r2SCAN with semicore states run on amorphous 3:2:1 indium-gallium-zinc oxide, O atom (bonded to 2 In and 2 Zn at 1.93 to 2.29 Å) (the higher in coupling of 2 such), sample 7, generated by quenching, no defect introduced (remark: such values missed their lab check; a learned potential made the glass) finished: quadrupole coupling C_Q of ¹⁷O = 2.34 MHz
r2SCAN with semicore states run on amorphous 2:3:1 indium-gallium-zinc oxide, O atom (bonded to 2 Ga and 1 Zn at 1.80 to 2.14 Å), sample 7, generated by quenching, no defect introduced (remark: such values missed their lab check; a learned potential made the glass) finished: quadrupole coupling C_Q of ¹⁷O = -3.65 MHz
LAK on r2SCAN geometries run on amorphous 1:2:1 indium-gallium-zinc oxide, O atom (bonded to 1 In and 2 Ga at 1.82 to 2.28 Å), sample 6, generated by quenching, no defect introduced (remark: such values missed their lab check; a learned potential made the glass) finished: quadrupole coupling C_Q of ¹⁷O = 4.03 MHz
r²SCAN run on amorphous 1:3:6 indium-gallium-zinc oxide, O atom (bonded to 1 In and 3 Zn; 2.76 Å from the defect) at interstitial H (charge -1; as a hydroxyl; nearest metals Ga at 2.5 Å, Zn at 2.5 Å, In at 3.0 Å, In at 3.0 Å and Ga at 3.0 Å) (remark: such values missed their lab check; a learned potential made the glass; it may ionize in a larger cell; metals trap two of the electrons, and in HSE06 such forms are almost never as stable as charge +1) finished: quadrupole coupling C_Q of ¹⁷O = -2.23 MHz, field-gradient asymmetry η = 0.41
HSE06 on r2SCAN geometries run on amorphous InGaO_x (In/Ga = 2/1), O atom (bonded to 2 In and 1 Ga; 2.72 Å from the defect) at interstitial H (charge -1; as H on metal; nearest metals Ga at 1.6 Å, In at 2.1 Å, In at 2.6 Å, In at 3.2 Å and In at 3.5 Å) (remark: such values missed their lab check; a learned potential made the glass; usually not the lowest form at this charge) finished: quadrupole coupling C_Q of ¹⁷O = 5.53 MHz
LAK on r2SCAN geometries run on amorphous 3:1:2 indium-gallium-zinc oxide, O atom (bonded to 1 In, 1 Ga and 2 Zn; 3.94 Å from the defect) at interstitial H (charge -1; as H on metal; nearest metals Ga at 1.7 Å, In at 1.9 Å, In at 2.3 Å, Zn at 3.2 Å and Ga at 3.5 Å) (remark: such values missed their lab check; a learned potential made the glass; usually not the lowest form at this charge) finished: quadrupole coupling C_Q of ¹⁷O = -2.32 MHz
r²SCAN run on amorphous In-Ga oxide (In:Ga = 3:1), O atom (bonded to 3 In; 3.61 Å from the defect) at an O vacancy with one H 2.6 Å away (charge -1; as H on metal; the missing O was bonded to 3 In; the metals nearest to the vacant site are In at 1.6 Å, In at 2.2 Å, In at 2.5 Å, In at 2.8 Å and Ga at 3.0 Å) (remark: such values missed their lab check; a learned potential made the glass; it may ionize in a larger cell; metals trap two of the electrons, and in HSE06 such forms are almost never as stable as charge +1) finished: quadrupole coupling C_Q of ¹⁷O = 4.43 MHz, field-gradient asymmetry η = 0.47
LAK on r2SCAN geometries run on amorphous InGaO_x (In/Ga = 1/1), O atom (bonded to 1 In and 2 Ga; 2.79 Å from the defect) at an O vacancy holding one H (charge -1; as H on metal; the missing O was bonded to 3 In and 1 Ga; nearest metals Ga at 1.5 Å, In at 2.4 Å, In at 2.4 Å, In at 2.5 Å and Ga at 3.6 Å) (remark: such values missed their lab check; a learned potential made the glass; it may ionize in a larger cell; metals trap two of the electrons, and in HSE06 such forms are almost never as stable as charge +1) finished: quadrupole coupling C_Q of ¹⁷O = 5.09 MHz
LAK on r2SCAN geometries run on amorphous 2:1:3 indium-gallium-zinc oxide, O atom (bonded to 3 In and 1 Zn at 2.00 to 2.28 Å), sample 7, generated by quenching, no defect introduced (remark: such values missed their lab check; a learned potential made the glass) finished: quadrupole coupling C_Q of ¹⁷O = -1.77 MHz
r²SCAN run on amorphous InGaO_x (In/Ga = 1/5), O atom (bonded to 3 Ga; 3.73 Å from the defect) at an O vacancy (charge +2; the missing O was bonded to 3 Ga; nearest metals Ga at 2.1 Å, Ga at 2.4 Å, Ga at 3.0 Å, Ga at 3.1 Å and Ga at 3.6 Å) (remark: such values missed their lab check; a learned potential made the glass; includes a lasting rearrangement of the glass) finished: quadrupole coupling C_Q of ¹⁷O = 5.01 MHz, field-gradient asymmetry η = 0.18
r2SCAN with semicore states run on amorphous 10:1:1 indium-gallium-zinc oxide, O atom (bonded to 4 In at 2.18 to 2.31 Å), sample 5, generated by quenching, no defect introduced (remark: such values missed their lab check; a learned potential made the glass) finished: quadrupole coupling C_Q of ¹⁷O = 3.08 MHz
LAK on r2SCAN geometries run on amorphous InZnO_x (In/Zn = 1/2), O atom (bonded to 4 Zn; 2.94 Å from the defect) at an O vacancy (charge 0; the missing O was bonded to 2 In and 2 Zn; nearest metals In at 1.7 Å, Zn at 2.1 Å, Zn at 2.4 Å, In at 2.6 Å and Zn at 3.2 Å) (remark: such values missed their lab check; a learned potential made the glass; it may ionize in a larger cell) finished: quadrupole coupling C_Q of ¹⁷O = 2.15 MHz
r²SCAN run on amorphous 4:1:1 indium-gallium-zinc oxide, O atom (bonded to 2 In, 1 Ga and 1 Zn; 3.94 Å from the defect) at interstitial H (charge +1; as a hydroxyl; nearest metals Zn at 2.4 Å, Ga at 2.5 Å, In at 2.6 Å, In at 2.8 Å and In at 2.9 Å) (remark: such values missed their lab check; a learned potential made the glass) finished: quadrupole coupling C_Q of ¹⁷O = 2.96 MHz, field-gradient asymmetry η = 0.83
LAK on r2SCAN geometries run on amorphous InZnO_x (In/Zn = 1/5), O atom (bonded to 4 Zn; 3.87 Å from the defect) at interstitial H (charge -1; as a hydroxyl; nearest metals Zn at 2.2 Å, Zn at 2.3 Å, Zn at 2.4 Å, Zn at 2.4 Å and Zn at 2.5 Å) (remark: such values missed their lab check; a learned potential made the glass; metals trap two of the electrons, and in HSE06 such forms are almost never as stable as charge +1; includes a lasting rearrangement of the glass) finished: quadrupole coupling C_Q of ¹⁷O = 1.31 MHz
r²SCAN run on amorphous GaZnO_x (Ga/Zn = 1/5), O atom (bonded to 1 Ga and 2 Zn; 3.60 Å from the defect) at an O vacancy holding two H (charge +2; as one H on metal and a hydroxyl; the missing O was bonded to 1 Ga and 3 Zn; nearest metals Ga at 1.7 Å, Zn at 2.1 Å, Zn at 2.1 Å, Zn at 2.3 Å and Zn at 3.4 Å) (remark: such values missed their lab check; a learned potential made the glass) finished: quadrupole coupling C_Q of ¹⁷O = 4.95 MHz, field-gradient asymmetry η = 0.65
HSE06 on r2SCAN geometries run on amorphous InGaZnO4, O atom (bonded to 2 In and 1 Ga; 2.80 Å from the defect) at interstitial H (charge -1; as H on metal; nearest metals Zn at 1.6 Å, In at 1.9 Å, Zn at 2.5 Å, Ga at 3.5 Å and Ga at 3.5 Å) (remark: such values missed their lab check; a learned potential made the glass; usually not the lowest form at this charge) finished: quadrupole coupling C_Q of ¹⁷O = 6.37 MHz
LAK on r2SCAN geometries run on amorphous GaZnO_x (Ga/Zn = 5/1), O atom (bonded to 2 Ga and 2 Zn at 1.88 to 2.30 Å), sample 5, generated by quenching, no defect introduced (remark: such values missed their lab check; a learned potential made the glass) finished: quadrupole coupling C_Q of ¹⁷O = -2.97 MHz
r2SCAN with semicore states run on amorphous InGaO_x (In/Ga = 1/2), O atom (bonded to 1 In and 2 Ga at 1.82 to 2.11 Å), sample 7, generated by quenching, no defect introduced (remark: such values missed their lab check; a learned potential made the glass) finished: quadrupole coupling C_Q of ¹⁷O = 6.02 MHz
HSE06 on r2SCAN geometries run on amorphous In-Zn oxide (In:Zn = 5:1), O atom (bonded to 4 In; 3.05 Å from the defect) at an O vacancy (charge 0; the missing O was bonded to 2 In and 1 Zn; nearest metals In at 1.2 Å, In at 2.1 Å, Zn at 2.2 Å, Zn at 3.1 Å and In at 3.4 Å) (remark: such values missed their lab check; a learned potential made the glass) finished: quadrupole coupling C_Q of ¹⁷O = 3.77 MHz
LAK on r2SCAN geometries run on amorphous In-Zn oxide (In:Zn = 1:1), O atom (bonded to 3 In and 1 Zn; 2.00 Å from the defect) at an O vacancy (charge +2; the missing O was bonded to 3 In and 1 Zn; nearest metals Zn at 1.8 Å, In at 2.5 Å, In at 2.7 Å, In at 2.7 Å and Zn at 3.0 Å) (remark: such values missed their lab check; a learned potential made the glass; includes a lasting rearrangement of the glass) finished: quadrupole coupling C_Q of ¹⁷O = -2.87 MHz
LAK on r2SCAN geometries run on amorphous GaZnO_x (Ga/Zn = 2/1), O atom (bonded to 1 Ga and 2 Zn at 1.78 to 1.98 Å), sample 7, generated by quenching, no defect introduced (remark: such values missed their lab check; a learned potential made the glass) finished: quadrupole coupling C_Q of ¹⁷O = 4.90 MHz
r2SCAN with semicore states run on amorphous In-Ga-Zn oxide (In:Ga:Zn = 1:1:2), O atom (bonded to 2 In and 2 Zn at 1.97 to 2.16 Å), defect-free, quenched sample 7 (remark: such values missed their lab check; a learned potential made the glass; the sign means little, as η is near 1) finished: quadrupole coupling C_Q of ¹⁷O = -3.01 MHz
LAK on r2SCAN geometries run on amorphous In2O3, O atom (bonded to 4 In; 3.85 Å from the defect) at an O vacancy holding one H (charge -1; as H on metal; the missing O was bonded to 4 In; nearest metals In at 1.9 Å, In at 2.2 Å, In at 2.4 Å, In at 2.4 Å and In at 3.4 Å) (remark: such values missed their lab check; a learned potential made the glass; it may ionize in a larger cell; metals trap two of the electrons, and in HSE06 such forms are almost never as stable as charge +1; includes a lasting rearrangement of the glass) finished: quadrupole coupling C_Q of ¹⁷O = 2.91 MHz
r²SCAN run on amorphous 1:3:2 indium-gallium-zinc oxide, O atom (bonded to 2 Ga and 1 Zn; 3.31 Å from the defect) at an O vacancy with one H 2.1 Å away (charge -1; as H on metal; the missing O was bonded to 1 In, 1 Ga and 1 Zn; the metals nearest to the vacant site are Zn at 1.5 Å, Ga at 1.6 Å, In at 2.4 Å, Ga at 3.1 Å and Zn at 3.3 Å) (remark: such values missed their lab check; a learned potential made the glass; the structure isn't a minimum in HSE06; metals trap two of the electrons, and in HSE06 such forms are almost never as stable as charge +1) finished: quadrupole coupling C_Q of ¹⁷O = 5.18 MHz, field-gradient asymmetry η = 0.45